First-principles data

Crystal & System & Functional & Remark & Result \\
\hline
the gas-phase ligand exchange Rh(acac)(cod) + SiH2I2 → Rh(cod)I + SiH2IOC(CH3)(CHC(CH3)(O)) & acac: acetylacetonate, cod: 1,5-cyclooctadiene & ωB97M-V//ωB97X-D3(BJ) & not checked against measurements & activation enthalpy at 298 K relative to the separated reactants on the singlet surface 35.0 kJ mol⁻¹ \\
the gas-phase ligand exchange RuHF4 + SiH4 → RuH2F3 + SiH3F & - & ωB97M-V//ωB97X-D3(BJ) & not checked against measurements; spin-contaminated & enthalpy of activation at 298 K (doublet pathway, from separated reactants) 97.9 kJ mol⁻¹ \\